DFT results

With rev-vdW-DF2, we obtain for the reaction SiH2N(C(CH3)(NCH(CH3)2))(CH(CH3)2)* → SiHN(C(CH3)(NCH(CH3)2))(CH(CH3)2)* + H* on Ni/Si-terminated NiSi(111) (remark: the surface itself rearranges) a Si-H distance in the transition state (breaking bond) of 2.21 Å, a magnitude of the transition state's imaginary frequency (rigid slab) of 331 cm-1, a net Bader charge on the adsorbate in the transition state of -0.19 e and a zero-point correction to the forward barrier of -0.06 eV.
With rev-vdW-DF2, we obtain for SiH2Cl* dissociation into SiHCl* and H* on the Si-terminated C49-TiSi2(021) surface (a < c < b) (remark: the barrier may be too low, as DFT didn't follow the whole path) a Si-H distance in the transition state (breaking bond) of 2.23 Å, a magnitude of the transition state's imaginary frequency (rigid slab) of 311 cm-1, a net Bader charge on the adsorbate in the transition state of -0.71 e and a zero-point correction to the forward barrier of -0.08 eV.
With rev-vdW-DF2, we obtain for the reaction SiH2F* → SiHF* + H* on Mo(111) a Si-H distance in the transition state (breaking bond) of 1.83 Å, a magnitude of the transition state's imaginary frequency (rigid slab) of 554 cm-1, a net Bader charge on the adsorbate in the transition state of -0.87 e and a zero-point correction to the forward barrier of -0.06 eV.
With rev-vdW-DF2, we obtain for cleavage of hydrogen from surface-bound SiH3F, with SiH2F and H both staying adsorbed, on tetragonal WSi2(112) terminated by silicon a Si-H distance in the transition state (breaking bond) of 1.65 Å, a magnitude of the transition state's imaginary frequency (rigid slab) of 100 cm-1, a net Bader charge on the adsorbate in the transition state of -0.26 e and a zero-point correction to the forward barrier of -0.07 eV.